Calculated properties

crystal, space group, method, result
AgBiSeS, P63mc, r2SCAN+rVV10, valence-band hole effective mass within the ab plane 1.1 mₑ; hole effective mass along the c axis 1.5 mₑ
KRhHF6, P1, r2SCAN, hole eff. mass (17° from a) 31 mₑ
RbPbTiCl6, "P1, no. 1", r2SCAN+U+rVV10, effective mass of holes at an angle of 4° to [01−1] 3.7 mₑ; hole effective mass at 9° from the normal to the bc plane 16 mₑ; effective mass of holes at an angle of 9° to [011] 34 mₑ
CaFeV(P2O7)2, "P1, no. 1", r2SCAN+U, effective mass of holes at an angle of 6° to [111] 11 mₑ; hole effective mass at 27° from the normal to the bc plane 17 mₑ
KMgVCl6, "C2/c, no. 15", r2SCAN+U+rVV10, mh* (∥ b) 6.9 mₑ; effective mass of holes at an angle of 5° to [101] 18 mₑ; hole eff. mass (20° from a) 26 mₑ
FrRb2Ga9, "I-4m2, no. 119", r2SCAN, valence-band hole effective mass within the ab plane 0.18 mₑ; hole effective mass along the c axis 1.0 mₑ
La3MnO6, "Cmc2_1, no. 36", r2SCAN+U, hole effective mass along the c axis 11 mₑ; mh* (∥ b) 31 mₑ
Na2BaS2, "P-3m1, no. 164", r2SCAN+rVV10, valence-band hole effective mass within the ab plane 2.4 mₑ; hole effective mass along the c axis 2.5 mₑ